First-principles data

Calculations on a Hf atom (in C6H18HfN3; bonded to 3 N, and to 3 O of the surface) of the adsorbed product of the step O-H* + Hf(NMe2)4 → O-Hf(NMe2)3* + HNMe2 on hydroxylated monoclinic HfO2(001) surface (7.6 bridging OH/nm²) (coverage 0.95 × 10¹⁴ cm⁻²) with HSE06 ΔSCF on r²SCAN+rVV10 geometries (remark: not checked against measurements; the product may have lower forms; less sure for a transition metal in a compound) yield a core-level Hf 4f7/2 binding-energy shift (relative to Hf bonded to 4 N in gaseous Hf(NMe2)4) of 0.38 eV.
Calculations on a Hf atom (bonded to 4 I, and to O of the surface) of intact adsorbed HfI4 on low-cristobalite SiO2 (101) facet terminated by single silanols at 4.9/nm² (coverage 0.61 × 10¹⁴ cm⁻²) with r²SCAN ΔSCF on r²SCAN+rVV10 geometries (remark: not checked against measurements; less sure for a transition metal in a compound) yield a core-level Hf 4f7/2 binding-energy shift (relative to Hf bonded to 4 I in gaseous HfI4) of -0.57 eV, an initial-state part of the Hf 4f7/2 shift (relative to Hf bonded to 4 I in gaseous HfI4) of -0.01 eV and a final-state (screening) part of the Hf 4f7/2 shift (relative to Hf bonded to 4 I in gaseous HfI4) of -0.56 eV.